DFT results

When substitutional vanadium in platinum is calculated with RPBE (remark: the same calculation in PBEsol missed its lab check), the relaxation volume is -2.8 Å³, the slope of the defect formation energy versus biaxial strain in the (111) plane (tensile positive) is 30 meV/% and the strain derivative of the defect formation energy under uniaxial tension along [100] is 7 meV/%.
When magnesium substituting for aluminum in theta-aluminium oxide (ground-state structure at each charge state q) is calculated with HSE06 (remark: not checked against measurements), the relaxation volume ΔV_rel of the +1 charge state, Fermi energy at the valence band edge is 7.4 Å³ and the relaxation volume of the defect with charge +1, electron chemical potential at the CBM is 14.7 Å³.
We ran HSE06 on a nitrogen vacancy paired with a boron vacancy in boron nitride [F-43m] (ground-state structure at each charge state q) (remark: not checked against measurements) and found that its relaxation volume ΔV_rel of the -2 charge state, Fermi energy at the valence band edge is -0.2 Å³, its relaxation volume of the defect with charge -2, electron chemical potential at the CBM is -1.3 Å³, its linear strain dependence of the formation energy under in-plane biaxial tension on (001), defect charge -2, Fermi level pinned at the valence band edge is 9 meV/%, its minimum ∂E_form/∂ε over orientations, uniaxial tension along [110] with lateral relaxation, charge state -2, Fermi level at Ev is 0 meV/% and its max ∂E_form/∂ε for [110] uniaxial stress, tension positive, maximum taken over orientations, charge state q = -2, εF = VBM is 9 meV/%.
We ran r²SCAN on a vacancy of Ga in wurtzite GaN [P63mc] (in its lowest form at each charge) (remark: not checked against measurements) and found that its relaxation volume ΔV_rel of the -1 charge state, Fermi energy at the valence band edge is 2.3 Å³, its relaxation volume of the defect with charge -1, electron chemical potential at the CBM is -3.5 Å³, its linear strain dependence of the formation energy under in-plane biaxial tension on (001), defect charge -1, Fermi level pinned at the valence band edge is 9 meV/%, its minimum ∂E_form/∂ε over orientations, uniaxial tension along [100] with lateral relaxation, charge state -1, Fermi level at Ev is 3 meV/% and its max ∂E_form/∂ε for [100] uniaxial stress, tension positive, maximum taken over orientations, charge state q = -1, εF = VBM is 3 meV/%.
When Zn on Si's site next to interstitial O in diamond cubic Si [Fd-3m] (in its lowest form at each charge) is calculated with HSE06 (remark: the pair may not be bound), the relaxation volume ΔV_rel of the -2 charge state, Fermi energy at the valence band edge is 13.1 Å³, the relaxation volume of the defect with charge -2, electron chemical potential at the CBM is 18.8 Å³, the minimum dE_f/dε over defect orientations for biaxial tensile strain in the (001) plane, q = -2, EF at the VBM is -104 meV/%, the max. slope of formation energy vs. (001) biaxial tensile strain across orientational variants of the defect, q = -2, EF = VBM is -94 meV/%, the minimum ∂E_form/∂ε over orientations, uniaxial tension along [110] with lateral relaxation, charge state -2, Fermi level at Ev is -97 meV/% and the max ∂E_form/∂ε for [110] uniaxial stress, tension positive, maximum taken over orientations, charge state q = -2, εF = VBM is 0 meV/%.
We ran r²SCAN on Nb on Ru's site in hcp Ru [P63/mmc] (remark: the same calculation in PBEsol missed its lab check) and found that its relaxation volume is 4.0 Å³, its slope of the defect formation energy versus biaxial strain in the (001) plane (tensile positive) is -104 meV/% and its strain derivative of the defect formation energy under uniaxial tension along [100] is -38 meV/%.
We ran HSE06 on iron substituting for silicon in 4H-carborundum (ground-state structure at each charge state q) (remark: not checked against measurements) and found that its relaxation volume ΔV_rel of the 0 charge state is 3.3 Å³, its formation energy sensitivity to equibiaxial tensile strain in the (001) plane for the defect with charge 0, ∂E_form/∂ε is -53 meV/%, its strain derivative of the defect formation energy for uniaxial stress along [100] (tensile strain positive), charge state 0, minimum over defect orientations is -46 meV/% and its dE_f/dε for uniaxial stress ∥ [100] (ε > 0 in tension, q = 0, max. over orientations) is 29 meV/%.
When Ru on W's site next to a vacancy of W in W [Im-3m] (in the lowest form on its migration path) is calculated with PBEsol (remark: this method missed its lab check), the relaxation volume is -7.6 Å³.
When germanium substituting for nickel in dinickel silicide [Pnma] (Wyckoff 4c site of Ni, shortest interatomic distance 2.29 Å (to Si)) is calculated with r²SCAN, the point-defect relaxation volume from a 192-site supercell calculation is 6.7 Å³, the distance from the point-defect atom to the closest nickel atom is 2.49 angstrom, the off-centre displacement of the Ge defect atom from its site is 0.09 angstrom and the net atomic charge of the Ge defect atom from Bader analysis is -0.05 e.
When hafnium substituting for yttrium in cubic yttrium(III) oxide (ground-state structure at each charge state q) is calculated with HSE06 (remark: not checked against measurements), the relaxation volume ΔV_rel of the 0 charge state is -4.9 Å³.
We ran RPBE on zirconium substituting for tantalum in WC-type tantalum mononitride (remark: a doubtful electronic state; not checked against measurements) and found that its relaxation volume is 3.1 Å³, its slope of the defect formation energy versus biaxial strain in the (001) plane (tensile positive) is -111 meV/% and its strain derivative of the defect formation energy under uniaxial tension along [100] is -39 meV/%.
When phosphorus substituting for sulfur in zinc-blende ZnS (ground-state structure at each charge state q) is calculated with r²SCAN (remark: not checked against measurements), the relaxation volume ΔV_rel of the 0 charge state is 1.5 Å³, the formation energy sensitivity to equibiaxial tensile strain in the (001) plane for the defect with charge 0, ∂E_form/∂ε is -6 meV/%, the strain derivative of the defect formation energy for uniaxial stress along [110] (tensile strain positive), charge state 0, minimum over defect orientations is -3 meV/% and the dE_f/dε for uniaxial stress ∥ [110] (ε > 0 in tension, q = 0, max. over orientations) is -3 meV/%.